Crystal; Case; Theory; Remark; Result
AlSb (F-43m) with O on 3.12% of the Sb sites (5.4×10²⁰ cm⁻³); periodic array of neutral dopants, at the undoped r2SCAN+rVV10 lattice, site symmetry 3m, no spin-orbit coupling; HSE06 on r²SCAN geometries; "not checked against measurements; other states lie between the host-like edges"; "computed Eg(doped) − Eg(undoped), taken between host-like band edges 0.060 eV; computed gap between occupied and unoccupied bands of the doped supercell at the sampled k-points 0.325 eV"
InAlP2 (P-4m2) with Se on 3.12% of the P sites (6.8×10²⁰ cm⁻³); ordered alloy, periodic array of neutral dopants, at the undoped r2SCAN lattice, no spin-orbit coupling; DFT (r2SCAN); the same calculation in HSE06 missed its lab check; computed Eg(doped) − Eg(undoped), taken between host-like band edges 0.004 eV
Tl-doped Si3Ge (P-4m2, 1.5×10²¹ cm⁻³, 4.17% of Si sites substituted); ordered alloy host, neutral periodic dopants, site surrounded by 2 Si and 2 Ge, undoped r2SCAN lattice kept, Wyckoff site symmetry mm2, no SOC; LAK on r²SCAN geometries; "the same calculation in HSE06 missed its lab check; another form is close in energy, and other methods may prefer it"; computed Eg(doped) − Eg(undoped), taken between host-like band edges -0.291 eV
cubic BN (F-43m) with Ge/(Ge+N) = 3.12% (2.7×10²¹ cm⁻³); periodic doping, neutral charge state, lattice vectors held at pristine r2SCAN values, 3m symmetry at the dopant, SOC off; LAK on r²SCAN geometries; "not checked against measurements; another form is close in energy, and other methods may prefer it; other states lie between the host-like edges"; computed Eg(doped) − Eg(undoped), taken between host-like band edges 0.412 eV